{"compound": "monoclinic HfO2", "space_group": "P21/c", "system": "Ba on Hf's site next to Ta on Hf's site, charge -2, spin 1/2, about C1 symmetry, nucleus: Ba with 7 O at 2.36 to 2.59 Å, part of the defect, 3.35 Å from the atom with the most spin", "method": "HSE06", "spin density integrated over the atom's Voronoi cell [electrons]": 0.001}
{"compound": "4H-SiC", "space_group": "P6₃mc", "system": "Al-for-Si substitution neighboring a B-for-Si substitution, 4H polytype, charge -1, spin 1/2, on the hexagonal site of Si and the quasi-cubic site of Si, about Cs symmetry, nucleus: Si with 4 C at 1.86 to 1.89 Å, 1.86 Å from the atom with the most spin", "method": "HSE06", "spin density integrated over the atom's Voronoi cell [electrons]": 0.007, "s-orbital spin population in the atom's PAW sphere [electrons]": -0.003, "p-orbital spin population in the atom's PAW sphere [electrons]": -0.007, "atomic d spin population ρd (PAW sphere) [electrons]": 0.010}